According to r2SCAN with HSE06 band edges, a VSi2/AlSb(110) stack (remark: this method failed a lab check: a barrier's change between two contacts on one III–V crystal; this method failed a lab check: a barrier's change between two nitrides or other such compounds on Si or Ge) has an n-type Schottky barrier of 0.760 eV and a p-type Schottky barrier of 0.811 eV.
At the r2SCAN+rVV10 with HSE06 band edges level, Sn(110) deposited on KInTe2(110), lattice match 2 (remark: this method failed a lab check: a barrier's change between two metals on one substrate) shows an n-type Schottky barrier of 1.01 eV and a p-type Schottky barrier of 0.598 eV.
According to r2SCAN with HSE06 band edges, In on BAs(110) (remark: this method failed a lab check: a barrier's change between two contacts on one III–V crystal; this method failed a lab check: a barrier's change between two nitrides or other such compounds on Si or Ge) has an n-type Schottky barrier of 1.55 eV and a p-type Schottky barrier of 0.214 eV.
At the r2SCAN+rVV10 with HSE06 band edges level, K(110) deposited on RbLaO2(10-14) (remark: this method failed a lab check: a barrier's change between two metals on one substrate) shows an n-type Schottky barrier of 1.75 eV and a p-type Schottky barrier of 2.99 eV.
At the r2SCAN+rVV10 with HSE06 band edges level, single-layer HfSe2/NbN(100) (remark: this method failed a lab check: a barrier's change between two contacts, against spectra) shows an n-type Schottky barrier of 0.163 eV and a p-type Schottky barrier of 0.973 eV.
According to r2SCAN with HSE06 band edges, a Rh/AlAs(001) stack (remark: this method failed a lab check: a barrier's change between two contacts on one III–V crystal; this method failed a lab check: a barrier's change between two nitrides or other such compounds on Si or Ge) has an n-type Schottky barrier of 1.11 eV and a p-type Schottky barrier of 0.883 eV.
At the r2SCAN+rVV10 with HSE06 band edges level, Cu6Sn5(110) deposited on LiH(100) (remark: this method failed a lab check: a barrier's change between two metals on one substrate) shows an n-type Schottky barrier of 2.13 eV and a p-type Schottky barrier of 1.83 eV.
At the r2SCAN+rVV10 with HSE06 band edges level, Fm-3m Al(100) on I4/mmm Ba2SnO4(001), fit 2 (remark: this method failed a lab check: a barrier's change between two metals on one substrate) shows an n-type Schottky barrier of 0.0831 eV and a p-type Schottky barrier of 4.34 eV.